DFT results

[transition-state theory on RPBE//r2SCAN+rVV10] a-SiO2 with 4.1 OH/nm², reaction O-H* + O-GaEt2* → (O)2GaEt* + C2H6 (later ligand exchange; following O-H* + GaEt3 → O-GaEt2* + C2H6; the grafted Ga is bonded to one O and one OH of the surface), surface cell area 1.45 nm² (remark: r2SCAN+rVV10 missed its lab check on barriers; one patch of a glass that a learned potential made): log10[k(100 °C)/s⁻¹] = -1.6, log10[k(200 °C)/s⁻¹] = 1.3, log10[k(300 °C)/s⁻¹] = 3.3, log10[k(400 °C)/s⁻¹] = 4.6
[transition-state theory on rev-vdW-DF2//r2SCAN+rVV10] monoclinic HfO2(-111) ALD starting surface with 2.3 terminal hydroxyls and 2.3 bridging hydroxyls (OH) per nm², reaction O-H* + HfCp2Me2 → O-Hf(C5H5)2Me* + CH4 (first ligand exchange), surface cell area 1.31 nm² (remark: r2SCAN+rVV10 missed its lab check on barriers): log10 of the surface reaction rate constant in s⁻¹, starting from the adsorbed state, at 100 °C = 9.3, log10 of the surface reaction rate constant in s⁻¹, starting from the adsorbed state, at 200 °C = 10.1, log10 of the surface reaction rate constant in s⁻¹, starting from the adsorbed state, at 300 °C = 10.5, log10 of the surface reaction rate constant in s⁻¹, starting from the adsorbed state, at 400 °C = 10.9